1. Ti6AlAs2 (P-62m): DFT-LDA (remark: doubtful: it includes the strain energy of another functional's geometry) energy of formation -0.66 eV per atom
2. BaSr2Ag12 (Fmmm, #69): MACE-MPA-0 (machine-learned potential) energy of formation -0.15 eV per atom
3. Pb5SSe3Te (I4mm, #107): TPSS (remark: doubtful: it includes the strain energy of another functional's geometry) energy of formation -0.53 eV per atom
4. Rb2NaRhCl6 (P-3m1): PET-OMAD-S (machine-learned potential) energy of formation -1.48 eV per atom
5. anticotunnite Mg2Si: PET-OMAD-S (machine-learned potential) energy of formation -0.12 eV per atom [measured: Mg2Si (cubic, Fm-3m): formation enthalpy -63.59 kJ/mol, or -0.2197 eV/atom]
6. Zn2C2P3N (Cc, #9): DFT (PBEsol) energy of formation 0.40 eV per atom
7. AgPSe (Pnma, #62): HSE06 hybrid DFT (remark: doubtful: it includes the strain energy of another functional's geometry) energy of formation -0.10 eV per atom
8. Sr2IrGe (R3m, #160): vdW-DF2 (remark: doubtful: it includes the strain energy of another functional's geometry) energy of formation -0.50 eV per atom